Calculated properties

formula, space group, system, method, remark, defect formation energy [eV]
Sb2As2Se3Te3, Cm, "neutral Vac_Te (site 2 of 3), 30-atom cell, from the pure elements", revTPSS, doubtful: it includes the strain energy of another functional's geometry, 1.12
Sn3Se2Te, Immm, "neutral Se-on-Te antisite, 30-atom cell, from the pure elements", PET-OMAD-S (machine-learned potential), -, -0.35
FePO3, R3m, "neutral P vacancy, 40-atom cell, from the pure elements", LDA, doubtful: it includes the strain energy of another functional's geometry, 4.46
L11 PdPt, -, "neutral Vac_Pd, 32-atom cell, Pd-rich", PBE, doubtful: it includes the strain energy of another functional's geometry, 0.74
Ge3Si3N8, C2, "neutral Vac_Ge (site 2 of 2), 28-atom cell, from the pure elements", PBEsol, -, 8.67
Pb3GeSi3C5, P3m1, "neutral Vac_Si (site 3 of 3), 36-atom cell, from the pure elements", PET-OMat-S (machine-learned potential), -, 0.77
MgSr4Li, I422, "neutral Vac_Mg, 24-atom cell, from the pure elements", PBE, doubtful: it includes the strain energy of another functional's geometry, 0.78
Zn2STe, R3m, "neutral Te vacancy, 28-atom cell, from the pure elements", MACE-MPA-0+D3(BJ) (machine-learned potential), -, 2.26
zinc-blende BeSe, F-43m, "neutral Se interstitial, 54-atom cell, Be-rich", PBEsol, -, 5.83
WMoS2Se2, P-6m2, "neutral Se vacancy, 24-atom cell, from the pure elements", PBE, doubtful: it includes the strain energy of another functional's geometry, 2.35
Cd2SSe, Pm, "neutral S-on-Se antisite (site 4 of 4), 32-atom cell, from the pure elements", PBE, -, -0.06
SnHfO4, P21/m, "neutral Vac_Hf, 24-atom cell, from the pure elements", optB88-vdW, doubtful: it includes the strain energy of another functional's geometry, 16.90